Q: What does GGA-PBEsol give for a (001) film of Ag2Sc (~14 Å thick, outermost Ag replaced by Zn)?
A: The work function is 4.54 eV.

Task: estimate the MACE-MPA-0 (machine-learned potential) result for Mg2O6SiTi (Cm, #8).
Answer: volume 10.1 Å³/atom

Task: estimate the GGA-PBE result for a (11-20) film of GaAlP2 (about 8 Å thick ({110} on the underlying cubic axes)).
Answer: electron affinity 4.28 eV

Q: What does HSEsol give for a (11-20) film of AsGaInN (thickness: approx. 7 Å, indexing: ordered cell, substitution: P for outermost As)?
A: The calculated smallest direct gap is 0.585 eV.

Task: estimate the GGA-PBEsol result for the (100) surface of MgSiO3 (C2/m) (20.7 Å film).
Answer: calculated smallest direct gap 3.308 eV
Experiment gives bulk MgSiO3 (enstatite, Pbca) a band gap of 8.8 eV (300 K, normal-incidence specular reflectance).

Q: What does PBE+D3(BJ) give for a neutral Te-on-Se antisite in PtSeTe (P3m1) (27-atom cell, from the pure elements)?
A: The defect formation energy is 0.13 eV.

Q: What does rev-vdW-DF2 give for Si_Ge (site 2 of 2) in AsGe2SbTe5 (P3m1, #156) (sublattice concentration 1/8) (remark: doubtful)?
A: The substitution energy is 0.56 eV.

Task: estimate the PBE+D3(BJ) result for Bi_W in ordered W0.5Mo0.5SSe (P3m1, #156) (sublattice concentration 1/4).
Answer: lattice constant a 3.326 Å, lattice constant c 12.22 Å, mean distance from the doped site to its 6 nearest neighbours 2.687 Å and change in volume per atom 4.311 %

Task: estimate the PET-OMAD-S+D3(BJ) (machine-learned potential) result for BiSbSeTe2 (R3m, #160).
Answer: bulk modulus 46 GPa

Task: estimate the HSE06+D3(BJ) result for a sheet of β-GaSe (P63/mmc) (2 layers).
Answer: ionization energy 5.93 eV
In experiments on GaSe (phase not stated), the ionisation energy is 5.4 eV.

Task: estimate the r²SCAN result for the (100) surface of HfSiSe (P4/nmm) (9.0 Å film).
Answer: calculated band gap 0.00 eV

Q: What does GGA-PBE give for Vac_Pb^{0} in Ca2O4Pb (Pbam, #55) (28-atom supercell)?
A: The net spin moment of the cell is 4.001 μB and the largest spin moment on one atom is 0.580 μB.